Calculated properties

According to DFT-LDA, S substituting for N (next to 6 Hf) in Hf2ZrTiN4 [P3m1] (1 in 16) has a density of states within about 0.4 eV of the Fermi energy of 0.317 states/eV per atom.
At the AM05 level, Ga substituting for B in Nb3B2 [P4/mbm] (1 in 12) shows a density of states within about 0.4 eV of the Fermi energy of 0.337 states/eV per atom.
At the TM level, IrNiGe2Si2 [R-3m] shows a density of states within about 0.4 eV of the Fermi energy of 0.312 states/eV per atom.
According to r2SCAN meta-GGA, Nb2CoAl3 [P63/mmc, hexagonal] has a density of states within about 0.4 eV of the Fermi energy of 0.657 states/eV per atom.
According to BEEF-vdW, a F dopant on a N site (F_N) in La3B2N4 [Immm, orthorhombic] (site fraction 1/16) has a density of states within about 0.4 eV of the Fermi energy of 0.181 states/eV per atom.
At the HSE06 hybrid DFT level, a neutral Fe-on-V antisite (site 2 of 3) in V6MoFe [P4/mmm] (32-atom cell) shows a density of states within about 0.4 eV of the Fermi energy of 0.694 states/eV per atom.
At the DFT (PBEsol) level, BaTi4O6 [P4/mmm, tetragonal] shows a density of states within about 0.4 eV of the Fermi energy of 0.434 states/eV per atom.
According to DFT (PBEsol), a neutral Ga vacancy (V_Ga) in WNi6Ga [P4/mmm, tetragonal] (32 atoms per supercell) has a density of states within about 0.4 eV of the Fermi energy of 0.631 states/eV per atom.
According to DFT (PBEsol), a Zn dopant on a Cu site (Zn_Cu) in CaCu2Si [P63/mmc, hexagonal] (site fraction 1/16) (remark: doubtful) has a density of states within about 0.4 eV of the Fermi energy of 0.340 states/eV per atom.
At the HISS level, a neutral B vacancy (V_B) in Ta2NbB6 [P-31m, trigonal] (27 atoms per supercell) shows a density of states within about 0.4 eV of the Fermi energy of 0.227 states/eV per atom.
At the HSE06 hybrid DFT level, a Ta dopant on an Y site (Ta_Y) in YPt2Cu [I4/mmm, tetragonal] (site fraction 1/8) shows a density of states within about 0.4 eV of the Fermi energy of 0.267 states/eV per atom.
At the optB88-vdW level, a Sb dopant on a Se site (Sb_Se) (site 2 of 3) in TaWSSe3 [P-3m1, trigonal] (site fraction 1/18) shows a density of states within about 0.4 eV of the Fermi energy of 0.372 states/eV per atom.
According to SCAN+rVV10, neutral H in an interstitial position (H_i) in Nb2Ti3C5 [C2/m, monoclinic] (30 atoms per supercell) has a density of states within about 0.4 eV of the Fermi energy of 0.278 states/eV per atom.
According to DFT (PBEsol), Ni substituting for Ga in Ta2GaC MAX phase [P63/mmc] (1 in 8) has a density of states within about 0.4 eV of the Fermi energy of 0.381 states/eV per atom.
At the r²SCAN+D3(BJ) level, a neutral S vacancy (V_S) (site 4 of 10) in Hf3ZrTaS10 [P3m1, trigonal] (45 atoms per supercell) shows a density of states within about 0.4 eV of the Fermi energy of 0.187 states/eV per atom.
At the HSE12 level, TaWIr3Co3 [Amm2, orthorhombic] shows a density of states within about 0.4 eV of the Fermi energy of 0.242 states/eV per atom, an electron spin polarization in an energy window around E_F of 28.35 % and a maximum atom-resolved spin moment of 2.141 μB.
At the r2SCAN meta-GGA level, a Ba dopant on a La site (Ba_La) in LaIr3Pt2 [P6/mmm, hexagonal] (site fraction 1/6) shows a density of states within about 0.4 eV of the Fermi energy of 0.800 states/eV per atom.
According to HSE06 hybrid DFT, a neutral Bi vacancy (V_Bi) in Ca5Si2Bi [Fmmm, orthorhombic] (32 atoms per supercell) has a density of states within about 0.4 eV of the Fermi energy of 0.244 states/eV per atom.
According to DFT (PBEsol), the neutral Ac self-interstitial (Ac_i) in Ac4CoCl5 [C2/m, monoclinic] (30 atoms per supercell) has a density of states within about 0.4 eV of the Fermi energy of 0.516 states/eV per atom, an electron spin polarization in an energy window around E_F of 3.21 % and a maximum atom-resolved spin moment of 0.093 μB.
At the HSE06 hybrid DFT level, a Cu dopant on a Ti site (Cu_Ti) in dititanium carbide [I41/amd, tetragonal] (site fraction 1/16) shows a density of states within about 0.4 eV of the Fermi energy of 0.435 states/eV per atom.
According to r²SCAN+SOC, a neutral Sc vacancy (V_Sc) in YScPd2 [Fm-3m, cubic] (32 atoms per supercell) has a density of states within about 0.4 eV of the Fermi energy of 0.586 states/eV per atom.
At the BEEF-vdW level, a Hf dopant on a Sr site (Hf_Sr) (12-fold site) in Sr6ZnIn [C2/m, monoclinic] (site fraction 1/24) shows a density of states within about 0.4 eV of the Fermi energy of 1.056 states/eV per atom.
At the r2SCAN meta-GGA level, a neutral Se vacancy (Vac_Se) (site 3 of 3) in W3VS5Se3 [P3m1, trigonal] (36 atoms per supercell) shows a density of states within about 0.4 eV of the Fermi energy of 0.100 states/eV per atom, an electron spin polarization in an energy window around E_F of -42.98 %, a net magnetic moment of the simulation cell (spin only) of 2.89 μB and a maximum atom-resolved spin moment of 0.967 μB.
At the DFT-LDA level, a Hf dopant on a Zr site (Hf_Zr) in Zr4RhCo [I422, tetragonal] (site fraction 1/16) shows a density of states within about 0.4 eV of the Fermi energy of 1.210 states/eV per atom.
According to rev-vdW-DF2, YPt4GaAl2 [R-3m, rhombohedral] has a density of states within about 0.4 eV of the Fermi energy of 0.256 states/eV per atom.
At the OFR2 level, a Si dopant on an In site (Si_In) in rock-salt indium monophosphide (site fraction 1/16) shows a density of states within about 0.4 eV of the Fermi energy of 0.480 states/eV per atom.
At the r2SCAN meta-GGA level, a neutral W vacancy (V_W) (site 2 of 3) in NbW6Mo [P4/mmm, tetragonal] (32 atoms per supercell) shows a density of states within about 0.4 eV of the Fermi energy of 0.491 states/eV per atom.
At the r²SCAN+SOC level, a Li dopant on a Si site (Li_Si) in C40 tantalum disilicide [P6422, hexagonal] (16.7% Li doping) shows a density of states within about 0.4 eV of the Fermi energy of 0.455 states/eV per atom.
According to DFT (PBEsol), ScNbGe [I4/mmm, tetragonal] has a density of states within about 0.4 eV of the Fermi energy of 0.853 states/eV per atom.
According to DFT-LDA, a neutral Y vacancy (V_Y) (site 2 of 2) in Y3Ni7Ge4 [C2/m, monoclinic] (28 atoms per supercell) has a density of states within about 0.4 eV of the Fermi energy of 0.702 states/eV per atom.
At the rVV10 level, a neutral Cu-on-Pd antisite defect (Cu_Pd) (site 2 of 4) in Pd9CuIn2 [P4/mmm, tetragonal] (24 atoms per supercell) shows a density of states within about 0.4 eV of the Fermi energy of 0.785 states/eV per atom.
According to DFT (PBEsol), Ta3V3Si2Ge [P-6, hexagonal] has a density of states within about 0.4 eV of the Fermi energy of 0.867 states/eV per atom, an electron spin polarization in an energy window around E_F of -4.14 %, a modulus of rigidity (Hill average) of 95.52 GPa, a polycrystalline Young's modulus (Hill) of 248.4 GPa, a highest zone-center phonon frequency of the computed cell of 463.7 cm^-1 and a maximum atom-resolved spin moment of 0.432 μB.